## NaTl2PuI6 (space group R3)
r²SCAN+U results
on-site magnetic moment m_Pu: 4.93 μB

## CaMn2(P2O7)2 (space group #1)
r²SCAN+U results
electric field gradient (EFG) Vzz at calcium nuclei: 2.11 ×10²¹ V/m²
EFG asymmetry (Ca): 0.66
magnitude of CQ(Ca): 2.08 MHz
highest-frequency Ca NQR line: 0.426 MHz

## Ce(NH3)6(BH4)3 (space group #18)
r²SCAN+rVV10 results
on-site magnetic moment m_Ce: 0.96 μB

## V5Mo4Pd (space group #123)
r2SCAN meta-GGA results
elastic modulus c11: 364 GPa
elastic modulus c12: 162 GPa
elastic modulus c13: 143 GPa
elastic modulus c33: 352 GPa
elastic modulus c44: 50.3 GPa
elastic modulus c66: 48.4 GPa

## SrZnAsF (space group #129)
r2SCAN meta-GGA results
electric field gradient (EFG) Vzz at strontium nuclei: 1.92 ×10²¹ V/m²
EFG asymmetry (Sr): 0.00
magnitude of CQ(Sr): 14.2 MHz
highest-frequency Sr NQR line: 2.37 MHz
electric field gradient (EFG) Vzz at zinc nuclei: -0.85 ×10²¹ V/m²
EFG asymmetry (Zn): 0.00

## SrY3In2 (space group #26)
r2SCAN meta-GGA results
computed E_gap: 0.0 eV

## LiTaSiO5 (space group #14)
r2SCAN meta-GGA results
Pugh's ratio B/G: 2.04
longitudinal sound velocity: 6.60 km s⁻¹
transverse acoustic velocity: 3.59 km s⁻¹
average sound velocity: 4.01 km s⁻¹
θ_Debye: 522 K
minimum lattice thermal conductivity: 1.5 W/m·K

## TiPt2Zn (space group #59)
r2SCAN meta-GGA results
magnitude of CQ(Zn): 3.49 MHz
highest-frequency Zn NQR line: 0.992 MHz